Calculated properties

Within r2SCAN, Fe4Co3 (R-3m) is found to have an average volume per atom of 11.4 Å3/atom.